Computed values

formula & space group & case & functional & remark & result \\
\hline
Ti3SnSe8 & - & sheet, +1% biaxial strain in its plane & CHGNet 0.3.0 (machine-learned potential) & - & strain energy per atom 1.011 meV atom⁻¹; average in-plane stress σ$_{2D}$ (+ tensile, − compressive) 0.386 N/m \\
InGaAl2N4 & P3m1 & - & HSE03 & - & calculated minimum direct energy gap 2.057 eV \\
Ge1 N8 Si2 Sn3 & Pm, #6 & +1.5% biaxial strain in the (100) plane, other dimensions held & PBE0@PBE & - & calculated E$_{g}$ 3.1 eV \\
PdFe & R-3m & - & PBEsol & not the ground state & E$_{form}$ 0.1 eV atom⁻¹ \\
As1 Bi1 F12 Li2 & P$\bar{1}$, #2 & +1.6% biaxial strain in the (001) plane & r2SCAN & - & calculated minimum direct energy gap 3.883 eV \\
ordered Cd$_{0.5}$Zn$_{0.5}$Te & R3m, #160 & at 2 GPa & PBE & - & cell parameter a 4.445 Å; c 21.97 Å; theoretical density 5.739 g/cm³; mean NN distance 2.686 Å; minimum distance from Zn to its nearest neighbors 2.636 Å; longest Zn bond length in the first coordination shell 2.687 Å \\
barium ruthenium niobium oxide (Ba$_{2}$RuNbO$_{6}$) & P4/mmm, #123 & +3% uniaxial strain along [110], other dimensions held & PBEsol & - & calculated E$_{g}$ 0.0 eV \\
Be$_{2}$MnCo intermetallic & Fm$\bar{3}$m, #225 & - & MACE-MPA-0 (machine-learned potential) & - & E$_{form}$ -0.3 eV atom⁻¹ \\